Calculated properties

| compound | symmetry | theory | result |
|---|---|---|---|
| Na7(HPO4)2(PO4) | Pc, No. 7 | r2SCAN | highest piezoelectric coupling k² for thickness-shear vibration 13.9 %; maximum effective transverse piezoelectric coefficient e31,f 0.46 C/m2; (e31,f²/ε)_max 3.5 GPa |
| Li2HgBr4 | P-42m, No. 111 | PBEsol | highest piezoelectric coupling k² for thickness-shear vibration 10.1 %; maximum effective transverse piezoelectric coefficient e31,f 0.28 C/m2; (e31,f²/ε)_max 1.1 GPa |
| Li2SrSnS4 | I-42m, No. 121 | PBEsol | highest piezoelectric coupling k² for thickness-shear vibration 7.3 %; maximum effective transverse piezoelectric coefficient e31,f 0.65 C/m2; (e31,f²/ε)_max 4.1 GPa |
| KSnF3 | R3c, No. 161 | r2SCAN | highest piezoelectric coupling k² for thickness-shear vibration 47.9 % |
| RbSbP2Se6 | P21, No. 4 | r2SCAN | highest piezoelectric coupling k² for thickness-shear vibration 3.2 %; maximum effective transverse piezoelectric coefficient e31,f 0.19 C/m2; (e31,f²/ε)_max 0.4 GPa |
| Ba5O4(O2) | Cm, No. 8 | PBEsol | highest piezoelectric coupling k² for thickness-shear vibration 19.9 %; maximum effective transverse piezoelectric coefficient e31,f 1.90 C/m2; (e31,f²/ε)_max 9.3 GPa |
| CsSbP2S6 | P21 | r2SCAN | highest piezoelectric coupling k² for thickness-shear vibration 3.9 %; maximum effective transverse piezoelectric coefficient e31,f 0.29 C/m2; (e31,f²/ε)_max 1.1 GPa |
| Li2SO4 | I-42m, No. 121 | PBEsol | highest piezoelectric coupling k² for thickness-shear vibration 3.8 %; maximum effective transverse piezoelectric coefficient e31,f 0.22 C/m2; (e31,f²/ε)_max 1.0 GPa |
| NaAlSiO4 | I-4, No. 82 | PBEsol | highest piezoelectric coupling k² for thickness-shear vibration 16.4 %; maximum effective transverse piezoelectric coefficient e31,f 0.92 C/m2; (e31,f²/ε)_max 12.8 GPa |
| SbAsF6 | Fdd2, No. 43 | PBEsol | highest piezoelectric coupling k² for thickness-shear vibration 48.7 %; maximum effective transverse piezoelectric coefficient e31,f 0.65 C/m2; (e31,f²/ε)_max 7.7 GPa |
| Na2PbSnF6 | R3, No. 146 | r2SCAN | highest piezoelectric coupling k² for thickness-shear vibration 68.1 % |
| MoO2F2 | Cc, No. 9 | r2SCAN | highest piezoelectric coupling k² for thickness-shear vibration 35.1 %; maximum effective transverse piezoelectric coefficient e31,f 0.51 C/m2; (e31,f²/ε)_max 3.8 GPa |
| VO2F | Cc | PBEsol | highest piezoelectric coupling k² for thickness-shear vibration 38.2 %; maximum effective transverse piezoelectric coefficient e31,f 2.01 C/m2; (e31,f²/ε)_max 9.1 GPa |
| Li2SO4·H2O | P1, No. 1 | PBEsol | highest piezoelectric coupling k² for thickness-shear vibration 17.2 %; maximum effective transverse piezoelectric coefficient e31,f 0.55 C/m2; (e31,f²/ε)_max 5.6 GPa |